DFT results

[PBEsol] Pb₂Sb₂Te₃S₂ (Cm): formation energy = -0.2 eV atom⁻¹
[SCAN+rVV10] NbSe₂ (Fmm2): density of electronic states g(E) within roughly 0.2 eV on either side of the Fermi level = 0.896 states/eV per atom, average Fermi velocity = 2.395 10⁵ m/s
[SG4] Cs₂LiRhF₆ (Fm-3m): lowest optical phonon frequency at Γ (imaginary shown as negative) = -92.98 cm⁻¹, ⟨ε∞⟩ = 2.715, directionally averaged long-wavelength refractive index = 1.648, birefringence (ne − no) = 0.000
[PBEsol] Pt₇Pd (Fm-3m), +0.75% equibiaxial strain in (001): density of electronic states g(E) within roughly 0.2 eV on either side of the Fermi level = 1.844 states/eV per atom, strain-induced change in total energy = 1.380 meV atom⁻¹, mean biaxial stress (tension positive) = 1.872 GPa
[PET-OMat-S (machine-learned potential)] NiPdZn10 (Imm2): average volume per atom = 14 Å³/atom
[PBEsol+D4] Mg₄ZnSeTe₄ (Cm): conduction-band effective mass = 0.15 m₀
[SevenNet-0 (machine-learned potential)] BaPdAgGa (R3m): G_Hill = 16.14 GPa, E_VRH = 43.51 GPa, elastic stiffness coefficient c11 = 84.03 GPa, elastic stiffness coefficient c12 = 48.64 GPa, elastic stiffness coefficient c13 = 30.45 GPa, elastic stiffness coefficient c33 = 57.98 GPa
[LDA] CsBiSSe (R3m), +0.8% equibiaxial strain in (0001): average volume per atom = 31 Å³/atom
[rSCAN] CoAuSn₂ (P-3m1) (remark: doubtful: it includes the strain energy of another functional's geometry): formation energy = 0.0 eV atom⁻¹
[r²SCAN+rVV10] Pb2CdBr6 (P-31m), -1% uniaxial strain along [11-20]: average volume per atom = 33 Å³/atom
[HSE06] V (Im-3m), -1% biaxial strain in the (111) plane: density of electronic states g(E) within roughly 0.2 eV on either side of the Fermi level = 1.308 states/eV per atom, average Fermi velocity = 5.215 10⁵ m/s, strain-induced change in total energy = -1.341 meV atom⁻¹, mean biaxial stress (tension positive) = 0.392 GPa
[PET-OMat-S (machine-learned potential)] ErCuGe (P6₃/mmc): G_Hill = 59.73 GPa, E_VRH = 147.3 GPa, elastic stiffness coefficient c11 = 198.5 GPa, elastic stiffness coefficient c12 = 60.81 GPa, elastic stiffness coefficient c13 = 57.11 GPa, elastic stiffness coefficient c33 = 112.7 GPa
[mBJ] chalcopyrite ZnSiP2 (I-42d): calculated energy gap = 2.1 eV [expt.: band gap 2.13 eV (chalcopyrite, 300 K, pseudodirect, undoped)]
[HSE06] CaNaAuGeS₄ (C2), -4.5% equibiaxial strain in (010) (remark: doubtful: two programs disagree under PBEsol): strain-induced change in total energy = 26.04 meV atom⁻¹
[PBEsol] Ti3Cr5 (Cmmm): calculated density = 6.580 g/cm^3, mean nearest-neighbor separation = 2.512 Å, cell parameter a = 5.892 Å, unit-cell edge length b = 8.363 Å, lattice constant c = 4.134 Å, average Ti-site bond length (8 nearest neighbors) = 2.558 Å
[PBEsol] Fr₃CuAg₂Bi₂ (P-1), P-1 ordered phase, 33% dissimilar pairs: calculated density = 7.564 g/cm^3, mean nearest-neighbor separation = 3.144 Å, cell parameter a = 6.680 Å, unit-cell edge length b = 6.690 Å, lattice constant c = 15.84 Å
[MS1] CaH₂Te₂ (P-3m1): calculated energy gap = 2.6 eV
[SCAN] Al2Se3 (Pna21): calculated smallest valence-to-conduction band gap at the same k-point = 1.519 eV [expt.: Al2Se3 (defect wurtzite, P63mc): band gap 3.1 eV (300 K)]
[rev-vdW-DF2] Sb₃AsSeS₂ (Cm), using the Tl₃AsSeS₂ cell parameters: density of electronic states g(E) within roughly 0.2 eV on either side of the Fermi level = 0.220 states/eV per atom
[r²SCAN] In₃GaP₃Sb (Cm), under uniaxial strain of +1.5% in the [010] direction: cell parameter a = 13.91 Å, unit-cell edge length b = 4.263 Å, lattice constant c = 7.279 Å, calculated density = 4.915 g/cm^3, mean nearest-neighbor separation = 2.518 Å, smallest first-neighbour distance of phosphorus = 2.385 Å
[HSE06] Ba2SrIrSe6 (Fm-3m) (remark: doubtful: it includes the strain energy of another functional's geometry): formation energy = -1.1 eV atom⁻¹
[r²SCAN] Mn₃Cr₅Fe₃Si₅ (R3m) (remark: doubtful): average volume per atom = 12 Å³/atom
[HISS] FeCo₄Pt₈ (C2/m), P = 8 GPa: density of electronic states g(E) within roughly 0.4 eV on either side of the Fermi level = 0.330 states/eV per atom, spin polarization around the Fermi energy = -24.06 %, largest on-site spin moment = 3.482 μB
[PBEsol] Fe5B2Si (I4/mcm), +2.4% uniaxial strain along [100]: average volume per atom = 9 Å³/atom